Simulation summary

| Crystal | Space group | System | Method | Remark | Highest-frequency Γ mode without LO–TO splitting [cm⁻¹] |
|---|---|---|---|---|---|
| Ti₂NbTa₃C₆ | C2, monoclinic | - | MACE-MPA-0 (machine-learned potential) | without LO-TO splitting | 723 |
| TlScSe₂ | R3̄m, rhombohedral | - | GGA-PBE | without LO-TO splitting | 257 |
| CdZn3S2Se2 | P3m1 | - | GGA-PBE | without LO-TO splitting | 304 |
| Ni₂Au | Immm, orthorhombic | - | EAM (force field) | without LO-TO splitting | 226 |
| In₂SeS | P6̄m2, hexagonal | - | SevenNet-l3i5+D3(BJ) (machine-learned potential) | without LO-TO splitting | 274 |
| aluminium sulfide | R3̄c, rhombohedral | +2% biaxial strain in the (0001) plane | GGA-PBE | without LO-TO splitting | 381 |
| PtAuPd2Zn4 | Pmmm | - | PET-OMat-S (machine-learned potential) | without LO-TO splitting | 199 |
| MgSnN2 | P3m1 | -2% biaxial strain in the (0001) plane | GGA-PBE | without LO-TO splitting | 655 |
| Al₃RhTi₂ | Pmm2, orthorhombic | - | MACE-MPA-0 (machine-learned potential) | without LO-TO splitting | 338 |
| GaAl | P4/mmm, tetragonal | at 2 GPa | rVV10 | without LO-TO splitting | 242 |
| MgZnO2 | Pmn21 | +1% biaxial strain in the (001) plane, other dimensions held | GGA-PBEsol | without LO-TO splitting | 570 |
| Cd₅S₂Se₂Te | I4̄m2, tetragonal | - | PET-OMat-S (machine-learned potential) | without LO-TO splitting | 251 |